Simulation summary

wurtzite ZnO in P63mc, Au on Zn's site, charge +1, Au relaxed off the site, no free-carrier scattering, 1e20 defects/cm³, averaged over directions / PBEsol (partly with r²SCAN force constants) + T-matrix and Boltzmann transport (remark: the same calculation in r2SCAN missed its lab check on dopants that give free carriers; sensitive to a small gap between the defect's levels) / lattice thermal conductivity at 300 K (with only the defect's mass change) 29.5 W/(m K)
indium arsenide, Gd_In, charge state 0, 1×10²⁰ defects per cm³ / PBEsol (partly with r²SCAN force constants) + T-matrix and Boltzmann transport (remark: the same calculation in r2SCAN missed its lab check; the host's gap nearly or wholly closes in this functional) / lattice thermal conductivity at 300 K (free paths limited by boundaries to 20 nm) 2.52 W/(m K) / lattice thermal conductivity at 300 K (free paths limited by boundaries to 100 nm) 4.44 W/(m K) / lattice thermal conductivity at 300 K (free paths limited by boundaries to 1000 nm) 7.10 W/(m K)
gallium nitride, W_Ga, orientation-averaged, defect charge +1, spin moment 2 μ_B, neglecting scattering by free electrons and holes / PBEsol (partly with r²SCAN force constants) + T-matrix and Boltzmann transport (remark: the same calculation in r2SCAN missed its lab check on dopants that give free carriers; the defect's scattering is probably a little low; leaves out scattering by the defect's spin or reorientation; from a small supercell, whose images affect the defect strongly) / lattice thermal conductivity at 300 K (1e17 defects/cm³) 223 W/(m K) / lattice thermal conductivity at 300 K (1e18 defects/cm³) 215 W/(m K) / lattice thermal conductivity at 300 K (1e19 defects/cm³) 174 W/(m K) / lattice thermal conductivity at 300 K (1e20 defects/cm³) 87.5 W/(m K) / lattice thermal conductivity at 300 K (1e21 defects/cm³) 28.0 W/(m K)
germanium, P_i, q = -1, defect density 1×10²⁰ cm⁻³, without phonon-carrier scattering / r²SCAN + T-matrix and Boltzmann transport (remark: this method missed its lab check on dopants that give free carriers; rough, as its electronic state depends on the k-points; rough, as an atom is too loosely held to be harmonic; sensitive to a small gap between the defect's levels) / lattice thermal conductivity at 300 K (free paths limited by boundaries to 20 nm) 6.39 W/(m K) / lattice thermal conductivity at 300 K (free paths limited by boundaries to 100 nm) 11.6 W/(m K) / lattice thermal conductivity at 300 K (free paths limited by boundaries to 1000 nm) 18.9 W/(m K)
alpha-Al2O3 in R-3c, S on O's site, charge +4, S relaxed off the site, like an interstitial beside a vacancy, no free-carrier scattering, 1e20 defects/cm³ / r²SCAN + T-matrix and Boltzmann transport (remark: this method missed its lab check on dopants that give free carriers; the defect's scattering is probably a little low) / lattice thermal conductivity at 300 K (perpendicular to c) 24.2 W/(m K) / lattice thermal conductivity at 300 K (along c) 24.5 W/(m K)
aluminum antimonide, S_Sb, q = +1, no scattering by free electrons or holes / r²SCAN + T-matrix and Boltzmann transport (remark: this method missed its lab check on dopants that give free carriers; the defect's scattering is probably a little low) / lattice thermal conductivity at 300 K (1e17 defects/cm³) 62.6 W/(m K) / lattice thermal conductivity at 300 K (1e18 defects/cm³) 61.0 W/(m K) / lattice thermal conductivity at 300 K (1e19 defects/cm³) 51.5 W/(m K) / lattice thermal conductivity at 300 K (1e20 defects/cm³) 31.0 W/(m K) / lattice thermal conductivity at 300 K (1e21 defects/cm³) 12.7 W/(m K)
4H-silicon carbide in P6_3mc, Ti_i, 4H polytype, charge +2, 2 unpaired electrons, no free-carrier scattering, direction-averaged / r²SCAN + T-matrix and Boltzmann transport (remark: this method missed its lab check on dopants that give free carriers; the defect's scattering is probably a little low; leaves out scattering by the defect's spin or reorientation) / lattice thermal conductivity at 300 K (1e17 defects/cm³) 428 W/(m K) / lattice thermal conductivity at 300 K (1e18 defects/cm³) 420 W/(m K) / lattice thermal conductivity at 300 K (1e19 defects/cm³) 366 W/(m K) / lattice thermal conductivity at 300 K (1e20 defects/cm³) 215 W/(m K) / lattice thermal conductivity at 300 K (1e21 defects/cm³) 89.8 W/(m K)
monoclinic zirconia in P2_1/c, As_O, mean over crystal directions, 1×10²⁰ cm⁻³ defects of net charge +5, arsenic displaced on relaxation to a quasi-interstitial position by the empty threefold oxygen site, scattering by free electrons and holes omitted / PBEsol (partly with r²SCAN force constants) + T-matrix and Boltzmann transport (remark: the same calculation in r2SCAN missed its lab check on dopants that give free carriers; the defect's scattering is probably a little low; the host's anharmonic force constants fit less well than usual) / lattice thermal conductivity at 300 K (free paths limited by boundaries to 20 nm) 3.79 W/(m K) / lattice thermal conductivity at 300 K (free paths limited by boundaries to 100 nm) 4.98 W/(m K) / lattice thermal conductivity at 300 K (free paths limited by boundaries to 1000 nm) 6.31 W/(m K)
indium gallium zinc oxide in R3m, Al_In, ordered host, 1×10²⁰ defects per cm³ in charge state 0 / r²SCAN + T-matrix and Boltzmann transport (remark: this method missed its lab check; the real, disordered material conducts heat much less well) / lattice thermal conductivity at 300 K (along c) 16.4 W/(m K)